Simulation summary

crystal & symmetry & method & alloy formation enthalpy from the I-42d parent compounds Zr$_{2}$FePtSb$_{2}$ and Zr$_{2}$FePtAs$_{2}$ [meV per atom] \\
\hline
Zr2FePtSbAs & Cc, #9 & HSE06 hybrid DFT & 20.95 \\